DFT results

Formula; Space group; System; Method; Remark; Result
BaAu2InS4; I222; 197Au Mössbauer spectrum; r2SCAN+rVV10; -; "QS(Au) -3.04 mm/s; EFG tensor eigenvalue Vzz for Au -28.6 ×10²¹ V/m²; electric field gradient asymmetry η at the gold nucleus 0.16"
Na3Ca2PdO6; C2/m; -; r²SCAN; -; "spin wave stiffness parameter Dsw 436 meV Å²; exchange stiffness parameter 1.2 pJ/m"
NaSrAuSe2; P2/c, No. 13; 197Au Mössbauer spectrum; r2SCAN+rVV10; -; "QS(Au) -5.37 mm/s; EFG tensor eigenvalue Vzz for Au -50.6 ×10²¹ V/m²; electric field gradient asymmetry η at the gold nucleus 0.06"
Ca2ThSi8O20; I422, No. 97; at 300 kelvin; r²SCAN; -; "lattice contribution to the thermal conductivity along a within one grain of size 100 nm 1.6 W/(m K); lattice thermal conductivity along the b axis within a single 100 nm grain 1.6 W/(m K); κL ∥ c (within one 100 nm grain) 1.5 W/(m K)"
Ni2IrPd; P4/mmm, No. 123; -; r²SCAN; -; "EFG tensor eigenvalue Vzz for Ir 7.12 ×10²¹ V/m²; electric field gradient asymmetry η at the iridium nucleus 0.00"
BaLaPtTe3; Cmcm, No. 63; -; r2SCAN+rVV10; -; "EFG tensor eigenvalue Vzz for Pt -12.1 ×10²¹ V/m²; electric field gradient asymmetry η at the platinum nucleus 0.42"
GeNb2O6; Cc, No. 9; niobium-site tungsten (WNb), position 4a, x/a = 0.33, y/b = 0.26, z/c = 0.02; r2SCAN with HSE06 band edges; further charges may be stable; "(+1/0) CTL above the VBM 2.09 eV; donor ionization energy (+1/0) 0.60 eV"
AgCuF4; P21/c, No. 14; -; r²SCAN; -; "1D u_rms(Ag) at 298 K 0.105 angstrom; 1D u_rms(Cu) at 298 K 0.096 angstrom; 1D u_rms(F) at 298 K 0.130 angstrom"
AgCuNiF6; P-31c; at 300 K; r2SCAN+U; -; "wavenumber below which modes carry 50% of the heat in a polycrystal with 100 nm grains 61 cm⁻¹; wavenumber below which modes carry 90% of the heat in a polycrystal with 100 nm grains 200 cm⁻¹"
KMgMoCl6; P-31c, No. 163; -; r2SCAN with spin–orbit coupling; -; magnetocrystalline energy 0.027 meV per magnetic atom
KNiGa2(PO4)3·2H2O; C2/c, No. 15; at 300 kelvin; r2SCAN+U; -; percentage contribution of four-phonon processes to the scattering of heat-carrying phonons 24
Cr2(SO4)3; R-3; at 600 K; r2SCAN+U; -; "lattice thermal conductivity along the a axis 1.8 W/(m K); κL,b 1.8 W/(m K); phonon thermal conductivity parallel to c 1.9 W/(m K)"